compound & space group & system & theory & remark & result \\
\hline
orthorhombic BaBiO4B & Pnma, no. 62 & neutral point defect V_{Ba}, Ba-rich & r2SCAN & - & formation enthalpy 9.68 eV \\
tetragonal TaCrGaO6 & P42nm, no. 102 & (110) facet, top layer 3 O, then Ga2Cr2Ta2O6, from the bulk band edges & r2SCAN & - & IP 6.66 eV \\
MgO & - & point defect Au_{i}, in the growth that favours it most & r2SCAN with HSE06 band edges & further charges may be stable & formation energy for E_F in the middle of the band gap 10.67 eV \\
monoclinic NdI3O9 & P21/c, no. 14 & point defect V_{Nd} & r2SCAN with HSE06 band edges & further charges may be stable & ZPL energy for electron capture by the +1 charge state 2.75 eV; relaxation energy E_rel (electron capture, initial charge +1) 1.30 eV; mean energy of the phonons coupled to electron capture by a center of charge +1 61 meV; classical nonradiative multiphonon (NMP) barrier for electron capture in charge state +1 0.41 eV; PL peak position for radiative electron capture by the +1 charge state 1.46 eV; full width at half maximum of the emission band at 300 K for electron capture at charge +1 0.73 eV \\
orthorhombic GaY2Te & Cmcm, no. 63 & (101) facet, top layer GaY2Te, then GaY2Te & r2SCAN+rVV10 & - & WF 3.47 eV \\
HfPoS & P3m1 & - & r2SCAN+rVV10 & - & N(E_F) with SOC 0.33 per eV per atom \\
CuScSnSeS2 & Cmcm & (010) surface, ending in Sn over 2 S, from the bulk band edges & HSE06 & - & conduction band minimum below the vacuum level 3.49 eV \\
Si & - & Sb_{Si}-Ga_{Si} complex & HSE06 & - & association energy (Ga_{Si}′ + Sb_{Si}^{•} → (Ga_{Si}–Sb_{Si})^{×}, isolated defects minus complex) 0.64 eV \\
ErCo2Si2 & I4/mmm & (103) surface, ending in Co over Si & r2SCAN & - & outward displacement of the outermost Co atoms relative to the slab centre -0.25 Å \\
tetragonal CdMgTe2 & I-42d, no. 122 & point defect V_{Cd} & r2SCAN+rVV10 with HSE06 band edges & - & ZPL energy for electron capture by the -1 charge state 1.23 eV; relaxation energy E_rel (electron capture, initial charge -1) 0.46 eV; mean energy of the phonons coupled to electron capture by a center of charge -1 20 meV; lower-bound Huang-Rhys factor for capture of an electron by the defect with charge -1 23.6; classical nonradiative multiphonon (NMP) barrier for electron capture in charge state -1 0.32 eV; PL peak position for radiative electron capture by the -1 charge state 0.76 eV \\
tetragonal Ga3Ir & P42/mnm, no. 136 & neutral point defect V_{Ir}, Ir-rich & r2SCAN & Another defect let the crystal relax to a form that is 6 meV per atom lower, so the crystal is unstable at 0 K, and these numbers are for the undistorted form & ΔE_f without atomic relaxation 3.33 eV \\
LaTmO3 & Pnma & Tm on La's site & r2SCAN with HSE06 band edges & further charges may be stable; 4f levels left out & transition level ε(+/0) measured from the VBM 0.79 eV; donor ionization energy (+/0) 5.66 eV; transition level ε(0/2−) measured from the VBM 5.56 eV; transition level ε(0/2−) measured down from the CBM 0.89 eV \\
hexagonal MoWS4 & P-6m2, no. 187 & point defect Co_{W}, in the growth that favours it most & r2SCAN+rVV10 with HSE06 band edges & - & formation energy for E_F in the middle of the band gap 2.59 eV \\
orthorhombic PtF4 & Fdd2, no. 43 & (010) facet, top layer half a layer of F, then half a layer of F and Pt, from the bulk band edges & HSE06 & - & IP 12.39 eV \\
fcc Co & - & (100) facet, top layer Co, then Co & r2SCAN & - & outward displacement of the outermost Co atoms relative to the slab centre -0.06 Å \\
GaTeCl & Pnnm & interstitial Cl, in the growth that favours it most & r2SCAN+rVV10 with HSE06 band edges & - & formation energy for E_F in the middle of the band gap 1.49 eV \\
monoclinic SnHgCu2Te2Se2 & C2, no. 5 & point defect H_{i}, in the growth that favours it most & r2SCAN+rVV10 with HSE06 band edges & - & formation energy at the VBM for charge state +1 1.21 eV; formation energy at the VBM for charge state 0 1.58 eV; formation energy at the VBM for charge state -1 2.34 eV \\
Ba4Zr3O10 & I4/mmm & interstitial Zr & r2SCAN with HSE06 band edges & - & photoluminescence linewidth at 300 K for recombination of a valence-band hole with the defect in charge state +3 0.70 eV \\
FeSi-type RuGe & - & (111) facet, top layer Ge, then Ru and, on the other side, top layer 3 Ru, then 3 Ge & r2SCAN & - & average surface energy 1.92 J m-2; average of the principal surface stresses (mean of both faces, tension positive) 0.7 N/m \\
rhombohedral Rb3CrO6H6 & R-3c, no. 167 & (10-14) facet, top layer H, then Rb0.5OH2 (out of RbO2H2), Rb0.5O (out of RbO2H2), O and RbCr, from the bulk band edges & r2SCAN+U & - & IP 3.57 eV \\
FeGaF6 & R-3 & (01-12) surface, ending in half a plane of F over 2 F, FeGa, 2 F and 2 F, from the bulk band edges & r2SCAN+U & - & IP 10.84 eV \\
trigonal Ba2H3I & P-3m1, no. 164 & (0001) facet, top layer half a layer of I, then Ba, from the bulk band edges & HSE06 & - & conduction band minimum below the vacuum level 2.43 eV \\
MgAg2In & Fm-3m & (111) surface, ending in half a plane of Ag over In & r2SCAN & - & WF 4.14 eV \\
orthorhombic Zn3LaAs3 & Pnma, no. 62 & point defect V_{La}, in the growth that favours it most & r2SCAN with HSE06 band edges & - & formation energy for E_F in the middle of the band gap 1.07 eV \\